InGaSSe (space group P3m1), (0001)-plane biaxial strain: +3%, cell clamped out of plane by PBE+D3(BJ) -> hole eff. mass (directional harmonic avg.) 0.185 m_e, E_strain 13.36 meV per atom, average in-plane normal stress (+ tensile, − compressive) 2.823 GPa
In2Al3P3As2 (space group R3m) by DFT-PBEsol -> electron effective mass 0.35 m_e
AuCdSn2 (space group P-3m1), -1.5% equibiaxial strain in (10-10) by PET-OMat-S (machine-learned potential) -> E_strain 1.950 meV per atom, average in-plane normal stress (+ tensile, − compressive) -0.837 GPa
InGaP2 (space group P3m1), -1.5% equibiaxial strain in (0001) by PBE0 -> computed Eg (direct) 2.431 eV; vs experimental value: unstrained Ga0.5In0.5P (alloy, F-43m): band gap 1.9 eV (298 K, direct, random alloy (disordered Ga/In))
SbCl3, sheet by DFT (LDA) (remark: doubtful) -> hole eff. mass (directional harmonic avg.) 3.342 m_e
GaAlAsSb (space group P3m1), -1% equibiaxial strain in (0001) by DFT-PBEsol -> E_strain 2.442 meV per atom, average in-plane normal stress (+ tensile, − compressive) -1.460 GPa
AgCu5Sn2 (space group Pmm2), (001)-plane biaxial strain: +1.6%, cell clamped out of plane by DFT-r2SCAN -> mean nearest-neighbour distance 2.662 angstrom
cubic barium metaplumbate by DFT-PBEsol -> theoretical density 8.221 g/cm3, mean nearest-neighbour distance 2.326 angstrom, unit-cell edge length a 4.296 angstrom, mean distance d_avg of the 6 nearest atoms from the Pb site 2.148 angstrom; vs experimental value: density 8.3 g/cm³ (perovskite), a = 4.273 Å (cubic perovskite)
PdFe (space group Pm-3m) by DFT-r2SCAN (remark: not the ground state) -> V/N 14.0 A^3/atom
LiPSe2 (space group Cc) by DFT-PBE -> lowest zone-centre optic mode frequency (negative when imaginary) 60.09 cm⁻¹
Hg2Sb2Te5 (space group P-3m1), ordered, space group P-3m1, 29% unlike pairs by PBE+D3(BJ) -> electronic density of states near the Fermi level (within about 0.4 eV) 0.303 states/eV per atom
TaNbC2 (space group R-3m) by LDA (VWN) -> computed Eg 0.00 eV
cupric oxide (space group P42/mmc), -2% axial strain in the [110] direction by DFT-PBEsol -> electronic density of states near the Fermi level (within about 0.2 eV) 0.561 states/eV per atom, average electron speed at the Fermi level 2.956 10⁵ m/s
YScAlN3 (space group P3m1), on the lattice of YScGaN3 by DFT-PBEsol -> bulk modulus 178 GPa
HfMo2N3 (space group P-6m2), +1.2% equibiaxial strain in (0001) by PET-MAD-S 1.6 (machine-learned potential) -> E_strain 4.053 meV per atom, average in-plane normal stress (+ tensile, − compressive) 4.983 GPa
MgHgO2 (space group P3m1) by SevenNet-l3i5 (machine-learned potential) -> V/N 15.3 A^3/atom
PbHg2SeTe2 (space group Imm2) by DFT (LDA) -> V/N 35.8 A^3/atom
LaNaTa2O7 (space group I-4m2) by SevenNet-l3i5 (machine-learned potential) -> formation energy from the elements -2.93 eV per atom
Ta3Nb2C5 (space group I4/mmm) by DFT-PBE -> V/N 11.2 A^3/atom
CaEu2Ga3Si3 (space group P63/mmc) by PBE+U -> formation energy from the elements -0.48 eV per atom
Ta3Nb3C4 (space group P3m1) by MACE-MPA-0 (machine-learned potential) -> formation energy from the elements -0.41 eV per atom
RuNiSi4 (space group R-3m), under 9 GPa pressure by WC -> electronic density of states near the Fermi level (within about 0.2 eV) 0.325 states/eV per atom
Hf2Ti2AlN5 (space group Imm2) by DFT-PBEsol -> computed Eg 0.00 eV
PZT 50/50 (space group P4/mmm), under 2.5 GPa pressure by DFT-PBEsol -> unit-cell edge length a 4.030 angstrom, lattice parameter c 7.984 angstrom, theoretical density 8.319 g/cm3, mean nearest-neighbour distance 2.131 angstrom, shortest Ti–X distance (X in the first shell) 1.903 angstrom, maximum first-shell Ti–neighbour separation r_max 2.015 angstrom